## Cd(0001) bonded to La-ended X1 oxyorthosilicate-structured La2SiO5(010)
r²SCAN+rVV10 results
remark: this method failed a lab check: a work of adhesion's change between two substrates
work of interfacial separation per unit area: 0.600 J/m^2
W_adh (upper limit 2 × metal surface energy): 0.600 J/m^2